Computed values

Crystal	Case	Functional	Remark	Result
an isolated pair of neutral Na and Ru atoms	lowest electronic state found, relative to the separate atoms	scalar-relativistic CCSD(T)	not checked against measurements	interaction energy (2 Å apart) 0.438 eV; interaction energy (2.2 Å apart) -0.540 eV; interaction energy (2.4 Å apart) -1.020 eV
an isolated pair of neutral He and Ag atoms	lowest electronic state found, relative to the separate atoms	scalar-relativistic r2SCAN	not checked against measurements	interaction energy (2.2 Å apart) 0.252 eV; interaction energy (2.4 Å apart) 0.151 eV; interaction energy (2.6 Å apart) 0.092 eV; interaction energy (2.8 Å apart) 0.056 eV
isolated system of two neutral lanthanum atoms	most stable electronic state found, E = 0 for the dissociated atoms	scalar-relativistic r2SCAN	not checked against measurements; r2SCAN's free La atom has a configuration that isn't the lowest in CCSD(T)	interaction energy (1.2 Å apart) 156.0 eV; interaction energy (1.3 Å apart) 109.8 eV; interaction energy (1.4 Å apart) 76.38 eV; interaction energy (1.5 Å apart) 51.86 eV; interaction energy (1.6 Å apart) 34.28 eV; interaction energy (1.8 Å apart) 13.97 eV
neutral Se atom interacting with a neutral Sr atom in vacuum	most stable electronic state found, E = 0 for the dissociated atoms	scalar-relativistic CCSD(T)	not checked against measurements	interaction energy (1.5 Å apart) 24.99 eV; interaction energy (1.6 Å apart) 17.00 eV; interaction energy (1.8 Å apart) 6.798 eV; interaction energy (2 Å apart) 1.272 eV; interaction energy (2.2 Å apart) -1.432 eV; interaction energy (2.4 Å apart) -2.552 eV
neutral N atom interacting with a neutral Sc atom in vacuum	most stable electronic state found, E = 0 for the dissociated atoms	scalar-relativistic MP2	not checked against measurements; the basis may hold a barely bound electron too tightly	interaction energy (0.5 Å apart) 386.9 eV
neutral Na atom interacting with a neutral K atom in vacuum	most stable electronic state found, E = 0 for the dissociated atoms	scalar-relativistic r2SCAN	not checked against measurements	interaction energy (2.6 Å apart) 0.094 eV; interaction energy (2.8 Å apart) -0.156 eV
an isolated pair of neutral Co and Nb atoms	lowest electronic state found, relative to the separate atoms	scalar-relativistic LDA	not checked against measurements	interaction energy (0.6 Å apart) 977.1 eV; interaction energy (0.7 Å apart) 525.2 eV; interaction energy (0.8 Å apart) 288.3 eV; interaction energy (0.9 Å apart) 163.5 eV; interaction energy (1 Å apart) 94.31 eV; interaction energy (1.1 Å apart) 53.58 eV
an isolated pair of neutral F and Ba atoms	lowest electronic state found, relative to the separate atoms	scalar-relativistic PBE0	not checked against measurements	interaction energy (0.5 Å apart) 957.6 eV; interaction energy (0.6 Å apart) 553.6 eV; interaction energy (0.7 Å apart) 341.3 eV; interaction energy (0.8 Å apart) 208.6 eV; interaction energy (0.9 Å apart) 124.0 eV; interaction energy (1 Å apart) 72.85 eV
neutral Ga atom interacting with a neutral Cd atom in vacuum	most stable electronic state found, E = 0 for the dissociated atoms	scalar-relativistic CCSD(T)	not checked against measurements	interaction energy (2.4 Å apart) 0.119 eV; interaction energy (2.6 Å apart) -0.108 eV
neutral Ge atom interacting with a neutral W atom in vacuum	most stable electronic state found, E = 0 for the dissociated atoms	scalar-relativistic LDA	not checked against measurements	interaction energy (0.8 Å apart) 464.8 eV; interaction energy (0.9 Å apart) 281.1 eV
neutral Br atom interacting with a neutral Ba atom in vacuum	most stable electronic state found, E = 0 for the dissociated atoms	scalar-relativistic Hartree-Fock	not checked against measurements	interaction energy (0.3 Å apart) 11289.1 eV; interaction energy (0.35 Å apart) 7697.5 eV; interaction energy (0.4 Å apart) 5288.7 eV; interaction energy (0.45 Å apart) 3753.2 eV; interaction energy (0.5 Å apart) 2761.5 eV; interaction energy (0.6 Å apart) 1604.9 eV
neutral Rb atom interacting with a neutral Re atom in vacuum	most stable electronic state found, E = 0 for the dissociated atoms	scalar-relativistic ωB97M-V	not checked against measurements	interaction energy (0.35 Å apart) 9419.3 eV; interaction energy (0.4 Å apart) 6467.1 eV; interaction energy (0.45 Å apart) 4561.4 eV; interaction energy (0.5 Å apart) 3247.5 eV; interaction energy (0.6 Å apart) 1704.2 eV; interaction energy (0.7 Å apart) 969.1 eV